DFT results

| Crystal | Space group | Method | ⟨ε_2^inter⟩ (800–2500 nm) |
|---|---|---|---|
| hexagonal YMgGa | P6_3/mmc, no. 194 | r²SCAN | 20 |
| hexagonal Hf4TlInC2 | P-6m2, no. 187 | r²SCAN | 21 |